Computed values

| Compound | Space group | Case | Method | Result |
|---|---|---|---|---|
| ordered In0.25Ga0.25Al0.5N | Pm | - | GGA-PBE | calculated VBM–CBM gap 1.80 eV |
| Zn3InScO6 | R3m | under uniaxial strain of +2% in the [11-20] direction | r²SCAN | mean transverse strain ε_trans -0.766 % |